First-principles data

According to PBEsol, tetragonal MgY$_2$Ge$_2$ in No. 127 ((100) biaxial strain, ε$_∥$ = +3%, ε$_⊥$ = 0) has a mean distance to the nearest neighbour of 2.783 Å, a shortest distance from Mg to its first shell of neighbours of 2.858 Å and a longest distance from Mg to its first shell of neighbours of 2.939 Å. According to PBE, tetragonal Pb$_2$ZrNbO$_6$ in No. 123 (uniaxial strain ∥ [001]: -2.25%, transverse dimensions constant) has a mean distance to the nearest neighbour of 2.204 Å, a shortest distance from Pb to its first shell of neighbours of 2.893 Å and a longest distance from Pb to its first shell of neighbours of 2.925 Å. At the PBE level, a sheet of HfMoSe2Te2 shows a mean distance to the nearest neighbour of 2.656 Å, a height between the outermost atoms of 3.529 Å, a lattice constant a of 3.632 Å, a lattice constant b of 6.270 Å and a mean distance from the Mo site to its 6 nearest neighbours of 2.692 Å. At the r2SCAN level, CaPbSn2O6 in Pmm2 (on the lattice of CaPbZr2O6) shows a mean distance to the nearest neighbour of 2.144 Å and a mean distance from the Sn site to its 6 nearest neighbours of 2.098 Å. At the PBE level, cubic LiRuCd$_2$ in No. 225 (using the LiRuGa$_2$ cell parameters) shows a mean distance to the nearest neighbour of 2.627 Å and a mean distance from the Cd site to its 8 nearest neighbours of 2.627 Å. At the PBEsol level, monoclinic Si (silicon) in No. 12 (uniaxial strain ∥ [100]: +3.6%, transverse dimensions constant) shows a mean distance to the nearest neighbour of 2.356 Å, a shortest distance from Si to its first shell of neighbours of 2.325 Å and a longest distance from Si to its first shell of neighbours of 2.450 Å. According to PBE, rhombohedral BaZrO$_2$ in No. 160 (uniaxial strain ∥ [0001]: -3%, transverse dimensions constant) has a mean distance to the nearest neighbour of 2.175 Å, a shortest distance from Ba to its first shell of neighbours of 2.620 Å and a longest distance from Ba to its first shell of neighbours of 2.620 Å. At the PBEsol level, hexagonal LuCl$_3$ (lutetium chloride) in No. 176 (using the LaCl$_3$ cell parameters) shows a mean distance to the nearest neighbour of 2.857 Å and a mean distance from the Lu site to its 9 nearest neighbours of 2.871 Å.